Simulation summary

We ran PET-MAD-S 1.6 (machine-learned potential) on rhombohedral HfZnP2 in R3m (at 2 GPa) and found that its lowest Γ-point phonon frequency excluding acoustic modes (imaginary reported as negative) is 46.30 cm^-1.
When rhombohedral Cr3ZrN4 in R-3m is calculated with SevenNet-l3i5 (machine-learned potential), the lowest Γ-point phonon frequency excluding acoustic modes (imaginary reported as negative) is -166.3 cm^-1.
We ran r2SCAN+D3(BJ) on tetragonal TaAlCa2O6 in P4/mmm and found that its lowest Γ-point phonon frequency excluding acoustic modes (imaginary reported as negative) is -83.00 cm^-1.
We ran EAM (force field) on NiCuAl3 in P-3m1 and found that its lowest Γ-point phonon frequency excluding acoustic modes (imaginary reported as negative) is 47.73 cm^-1.
We ran PBEsol on trigonal MgGeN2 (magnesium germanium nitride) in P3m1 (+3% biaxial strain in the (0001) plane) and found that its lowest Γ-point phonon frequency excluding acoustic modes (imaginary reported as negative) is 165.5 cm^-1.
We ran PBE on rhombohedral SnGeSeTe in R3m (+2% uniaxial strain along [0001]) and found that its lowest Γ-point phonon frequency excluding acoustic modes (imaginary reported as negative) is 53.86 cm^-1.
We ran PET-OMat-S (machine-learned potential) on orthorhombic ZrNb2SiO8 in Pmm2 and found that its lowest Γ-point phonon frequency excluding acoustic modes (imaginary reported as negative) is -233.8 cm^-1.
We ran PBEsol on Li2MnO2 in P-3m1 (+1.5% uniaxial strain along [0001], other dimensions held) and found that its lowest Γ-point phonon frequency excluding acoustic modes (imaginary reported as negative) is 152.2 cm^-1.
When alpha-GeTe in R3m (-1.6% biaxial strain in the (0001) plane) is calculated with PET-MAD-S 1.6 (machine-learned potential), the lowest Γ-point phonon frequency excluding acoustic modes (imaginary reported as negative) is 123.3 cm^-1.
We ran MACE-MPA-0 (machine-learned potential) on a sheet of SnSSe and found that its lowest Γ-point phonon frequency excluding acoustic modes (imaginary reported as negative) is 136.1 cm^-1.
We ran PBE on cubic LaSn3 (lanthanum tristannide) in Pm-3m (on the lattice of LaPb3) and found that its lowest Γ-point phonon frequency excluding acoustic modes (imaginary reported as negative) is 38.17 cm^-1.
When tetragonal NbTiBa2O6 in P4/mmm is calculated with PBEsol, the lowest Γ-point phonon frequency excluding acoustic modes (imaginary reported as negative) is 98.22 cm^-1.
We ran PBE on zinc-blende InAs in F-43m (+1.5% uniaxial strain along [111], other dimensions held) and found that its lowest Γ-point phonon frequency excluding acoustic modes (imaginary reported as negative) is 195.9 cm^-1.
When LaGaGe in I41md is calculated with PBEsol, the lowest Γ-point phonon frequency excluding acoustic modes (imaginary reported as negative) is -37.73 cm^-1.
When orthorhombic InSc6N7 in Immm is calculated with PET-MAD-S 1.6 (machine-learned potential), the lowest Γ-point phonon frequency excluding acoustic modes (imaginary reported as negative) is 111.6 cm^-1.
When tetragonal Ti2MgSrO6 in I-42m is calculated with MACE-MPA-0 (machine-learned potential), the lowest Γ-point phonon frequency excluding acoustic modes (imaginary reported as negative) is -183.6 cm^-1.
We ran PBEsol on trigonal ordered In0.5Ga0.5Sb in P3m1 (+3% shear strain between [11-20] and [1-100]) and found that its lowest Γ-point phonon frequency excluding acoustic modes (imaginary reported as negative) is 27.90 cm^-1.
We ran MACE-MPA-0 (machine-learned potential) on tetragonal ZrTiPb2O6 in P4/mmm and found that its lowest Γ-point phonon frequency excluding acoustic modes (imaginary reported as negative) is -214.5 cm^-1.
When tetragonal Mg2CaLi in P4/mmm is calculated with PBEsol, the lowest Γ-point phonon frequency excluding acoustic modes (imaginary reported as negative) is 153.5 cm^-1.
When Zn2SeTe in R3m is calculated with PBE, the lowest Γ-point phonon frequency excluding acoustic modes (imaginary reported as negative) is 45.05 cm^-1.
When Cd2Zn2Se3Te in Pmm2 (+1.2% shear strain between [001] and [010]) is calculated with PET-MAD-S 1.6 (machine-learned potential), the lowest Γ-point phonon frequency excluding acoustic modes (imaginary reported as negative) is 41.39 cm^-1.
When tetragonal W4N3 in I4/mmm is calculated with SevenNet-0 (machine-learned potential), the lowest Γ-point phonon frequency excluding acoustic modes (imaginary reported as negative) is -366.1 cm^-1.
We ran PBE+D3(BJ) on 1T-niobium(IV) telluride in P-3m1 and found that its lowest Γ-point phonon frequency excluding acoustic modes (imaginary reported as negative) is 112.4 cm^-1.
When 2H-tungsten(IV) selenide in P6_3/mmc is calculated with r2SCAN+rVV10, the lowest Γ-point phonon frequency excluding acoustic modes (imaginary reported as negative) is 21.76 cm^-1.